First-principles data

Crystal & Symmetry & Functional & Net moment [μB/atom] \\
\hline
half-Heusler SnAuSc & No. 216 & r2SCAN meta-GGA & 0.00 \\
Fe₂MnO₅ & No. 9 & r2SCAN+U & 0.00 \\
MoVTiB₆ & No. 183 & r2SCAN meta-GGA & 0.00 \\
ordered TaGe₀.₂₅Si₁.₇₅ & No. 180 & r2SCAN meta-GGA & 0.00 \\